Computed values

RPBE + transition-state theory with r²SCAN vibrations gives Re2Al in No. 139 (0.2 at.% Re-rich) (remark: the same calculation in r2SCAN missed its lab check on diffusion in compounds; a lower path may exist) a diffusion activation energy Q of Re in the c direction at 300 °C (net atomic transport, not tracer) of 5.93 eV, a log10 of the mass-transport (non-tracer) diffusion coefficient of Re along the c axis in cm²/s at 100 °C of -80.8, a log10 of the mass-transport (non-tracer) diffusion coefficient of Re along the c axis in cm²/s at 300 °C of -53.1 and a log10 of the mass-transport (non-tracer) diffusion coefficient of Re along the c axis in cm²/s at 400 °C of -45.3.